DFT results

monoclinic Lu2GeO5 (space group C2/c, #15); HSE06; formation energy: -3.00 eV/atom
monoclinic Ca7AuSn16O32 (space group Cm, #8); r2SCAN; formation energy: -1.96 eV/atom
tetragonal Ba4Ti4O11 (space group P4/mmm, #123); r2SCAN; formation energy: -3.28 eV/atom
orthorhombic Y2Mo3Si4 (space group Pnma, #62); r2SCAN; formation energy: -0.69 eV/atom
U3Pt3Sb4 (space group I-43d); r2SCAN; formation energy: -0.88 eV/atom
orthorhombic NbFeP (space group Pnma, #62); r2SCAN; formation energy: -0.79 eV/atom
CuAl2-type chromium diantimonide (space group I4/mcm, #140), no spin; r2SCAN; formation energy: 0.38 eV/atom
otavite (cadmium(II) carbonate); r2SCAN+rVV10; formation energy: -1.55 eV/atom [observed: formation enthalpy = -749.1 kJ/mol (otavite, 298.15 K)]
monoclinic Zn2Sn2As3N (space group C2, #5); HSEsol; formation energy: -0.11 eV/atom
delafossite-type NdCuO2; r2SCAN; formation energy: -2.44 eV/atom
IrSb (space group P63/mmc); r2SCAN; formation energy: -0.23 eV/atom
orthorhombic Nb16Mo8Cr8H (space group Amm2, #38), no spin; r2SCAN; formation energy: 0.11 eV/atom